First-principles data

compound & space group & theory & remark & energy of mixing from InNiO3 and TiNiO3 in the R3c structure [meV/atom] \\
\hline
TiInNi2O6 & R3 & WC & doubtful: it includes the strain energy of another functional's geometry & 14.19 \\